Simulation summary

r2SCAN gives MgAl2SnAs4 (I-4) a shear modulus of 34 GPa and a Young's modulus E of 87 GPa.
r2SCAN+rVV10 gives Al3AsSe6 (P31m) a shear modulus of 18 GPa and a Young's modulus E of 44 GPa.